DFT results

With HSE, we obtain for AuInTe4 [P-1] (remark: doubtful) a volume per atom of 30.9 Å3/atom.
With r²SCAN, we obtain for CaCuLaPd [Amm2] an a-axis lattice constant of 4.419 Å, a unit cell dimension b of 4.038 Å and a c-axis length of 10.99 Å.
With LDA, we obtain for the (001) facet of Br4Cl2K2Nb [C2/m] (11.8 Å film) (remark: doubtful: it includes the strain energy of another functional's geometry) an E_surf of 0.16 J/m2.
Calculations on a neutral bromine vacancy defect (site 1 of 2) in Br4OTlW [C2/m] (28-atom cell, from the pure elements) with rVV10 yield a defect formation energy of 2.59 eV.
With r2SCAN+D3(BJ), we obtain for Sr substituting for In (3-fold site) in In3Se4 [R-3m] (1 in 12) (remark: doubtful) a density of states within about 0.4 eV of the Fermi energy of 0.176 states/eV per atom.
Calculations on Sc substituting for Ta in Ta3Ni [Pm-3n] (1 in 24) with PET-OMAD-S (machine-learned potential) yield an energy of substitution of 0.21 eV.
Calculations on Ag3As2NO7Sc [Cm] (far pair) with r²SCAN yield a cell spin magnetic moment of 2 μB and a largest atomic spin magnetic moment of 0.616 μB.
With HSE12, we obtain for the (100) facet of S5SeZn6 [C2] (11.5 Å film) a theoretical lowest direct band-gap energy E_dir of 3.641 eV.
Calculations on a neutral indium vacancy defect (10-fold site) in Au3In4 [C2/m] (28-atom cell) with HISS yield a density of states within about 0.4 eV of the Fermi energy of 0.310 states/eV per atom.
With PET-OMat-S (machine-learned potential), we obtain for a neutral mercury vacancy defect (next to 1 S and 3 Se) in ordered HgS0.5Se0.5 [P3m1] (36-atom cell, from the pure elements) a defect formation energy of 1.74 eV.
With HSE, we obtain for the (100) facet of AsGeNiZr [P4/nmm] (3.7 Å film) (remark: doubtful) a density of states within about 0.2 eV of the Fermi energy of 0.373 states/eV per atom.
With LDA, we obtain for an antimony-for-sulfur substitution in BrCo2Na5S4 [Imm2] (1 in 12) (remark: doubtful: the moment doesn't fit the electron count, so bands are partly filled on this k-mesh) a cell spin magnetic moment of 0.682 μB and a largest atomic spin magnetic moment of 1.788 μB.
Calculations on FeScZn4 [F-43m] with HSE (remark: doubtful: the run may have ended in a false, metastable or unconverged electronic or spin state) yield a density of states within about 0.4 eV of the Fermi energy of 0.265 states/eV per atom and a spin polarisation of the electronic states near the Fermi level of -48.45 %.
Calculations on Ag2CdSnTe3Se [Cm] with GGA-PBEsol yield a volume per atom of 31.2 Å3/atom.
With GGA-PBEsol, we obtain for Cs4SSe2Te3 [P1] an electron effective mass of 0.44 m0.
With rVV10, we obtain for a neutral Se vacancy (next to 2 Hf and 1 Ta) in HfTaSnSe6 [Cm] (27-atom cell) a density of states within about 0.4 eV of the Fermi energy of 0.250 states/eV per atom.
Calculations on Na2NbS4V [P-6m2] with N12-SX (remark: doubtful: a missing or small moment may come from starting with too little spin, or none) yield a theoretical widest DOS gap near the Fermi level EF of 0.267 eV and a theoretical HOMO-LUMO gap of 0.267 eV.
Calculations on the (101) surface of NiGe4 [P4/nbm] (7.6 Å film) with r²SCAN (remark: doubtful) yield an E_surf of 0.53 J/m2.
Calculations on CdInSbSe [R3m] with TASK yield an electron effective mass of 0.08 m0.
With GGA-PBEsol, we obtain for a neutral zirconium vacancy defect in a sheet of ordered Zr0.75Ti0.25S2 (36-atom cell) an ionization potential (IP) of 6.33 eV.
Calculations on CaIrNb2Pt [Fmm2] with r²SCAN yield a compression modulus of 144 GPa.
With HSE, we obtain for Hf2ScSi2 [P4/mbm] a density of states within about 0.4 eV of the Fermi energy of 0.603 states/eV per atom.
With HSE, we obtain for GaO5SrTa [C2/c] an absorption edge at α = 10 μm⁻¹ of 6.021 eV, a reflectance (589 nm) of 9.475 %, a 589 nm refractive index of 1.889, a k (589 nm) of 0.000, a 193 nm refractive index of 2.877 and a k (193 nm) of 0.668.
Calculations on a cadmium-for-thallium substitution in La2NaTe4Tl [P2/m] (1 in 4) with mBEEF yield a largest atomic spin magnetic moment of 0.284 μB.